Computed values

ZrNbSn (I4/mmm) by r2SCAN -> DOS within ~0.2 eV of E<sub>F</sub> 0.522 states/eV per atom
TiSSe (P-3m1) by rVV10 -> cell volume per atom 21.1 Å³/atom
MoCoRh<sub>5</sub>Ge (Pmmm) by r2SCAN -> ΔH<sub>f</sub> -0.19 eV atom⁻¹
Nb<sub>2</sub>GaP (R-3m), on the lattice of Zr2GaP by HSE06 -> DOS within ~0.2 eV of E<sub>F</sub> 0.561 states/eV per atom, mean Fermi velocity ⟨v<sub>F</sub>⟩ 4.392 10⁵ m/s
Ga<sub>2</sub>Se<sub>2</sub>Te (R-3m), +1% biaxial strain in the (0001) plane by r²SCAN+rVV10 -> out-of-plane strain normal to (0001) -0.893 %
InHgBi<sub>2</sub>As<sub>2</sub> (Pm), on the lattice of CdHgBi2As2 by PBEsol -> average distance from each atom to its closest neighbor 2.847 Å, mean distance d<sub>avg</sub> of the 6 nearest atoms from the In site 3.012 Å
WGe<sub>2</sub> (I4/mmm) by r2SCAN -> DOS within ~0.2 eV of E<sub>F</sub> 0.210 states/eV per atom, mean Fermi velocity ⟨v<sub>F</sub>⟩ 4.637 10⁵ m/s
In<sub>2</sub>AlN<sub>3</sub> (Fmm2) by PBEsol -> ΔH<sub>f</sub> -0.17 eV atom⁻¹
CsIn<sub>4</sub>Br<sub>5</sub> (I4/m), on the lattice of CsIn4I5 by r2SCAN (remark: without LO-TO splitting) -> highest phonon wavenumber at q = 0 (without LO–TO splitting) 103 1/cm
HfPdIn (P6<sub>3</sub>/mmc) by r²SCAN+SOC -> DOS within ~0.2 eV of E<sub>F</sub> 0.495 states/eV per atom
La<sub>2</sub>Pd<sub>2</sub>GeAs (P-6m2) by PBEsol -> C<sub>33</sub> 105.4 GPa, C<sub>44</sub> 37.06 GPa, directionally averaged bare plasma frequency 3.001 eV, ab-plane unscreened plasma frequency 3.393 eV, unscreened plasma frequency along c 1.998 eV, ρ × λ (directional average) 21.13 10⁻¹⁶ Ω m²
Ti<sub>4</sub>O<sub>5</sub> (I4/m) by LDA -> DOS within ~0.2 eV of E<sub>F</sub> 0.425 states/eV per atom